Simulation summary

DFT-PBE predicts that a neutral O interstitial in rhombohedral GaAlP₂ in R3m (in-plane biaxial strain of +4.5%, (0001) orientation (pseudocubic {111}), 28-atom simulation cell, elemental phases as reference) (remark: doubtful: it includes the strain energy of another functional's geometry) has a formation energy E_f of -2.01 eV.
MACE-MPA-0 (machine-learned potential) predicts that a neutral W-site vacancy in cubic ZrW₂ in Fd3̄m (supercell of 24 atoms, under tungsten-rich conditions) has a formation energy E_f of 3.34 eV.
DFT-r2SCAN gives a neutral O-site vacancy in wurtzite MgO in P6₃mc (supercell of 36 atoms, under oxygen-rich conditions) a formation energy E_f of 6.84 eV.
MACE-MPA-0 (machine-learned potential) gives a neutral Pb-site vacancy in tetragonal CsPbBr₃ in I4/mcm (30-atom host supercell, chemical potentials taken from the elemental phases) a formation energy E_f of 3.05 eV.